Calculated properties

compound; system; functional; remark; infrared band strength per cell for out-of-plane polarisation [km/mol]
Q³ α-cristobalite SiO2(101) surface (4.9 SiOH nm⁻²); "band of the rock of CH2 bonded to C and N (mixed with the rock of CH2 bonded to two C; the highest in wavenumber of 4 such; one mode per cell) at the reacting site after the step O-H* + SiMe3(NC4H8) → O-SiMe2(NC4H8)* + CH4, cell area 1.6 nm²"; r2SCAN+rVV10; "not checked against measurements; the product may have lower forms"; 2.2